Simulation summary

SCAN predicts that AlBN2 (P-4m2) has a volume of 8.0 Å³/atom.
PET-OMat-S (machine-learned potential) predicts that NbHfCN (P4/mmm) has an elastic constant C44 of 100.7 GPa, a Poisson's ratio (Hill average) of 0.270, a longitudinal speed of sound in a polycrystal of 6.548 km/s, a transverse speed of sound in a polycrystal of 3.678 km/s and an elastic Debye temperature of 538.2 K.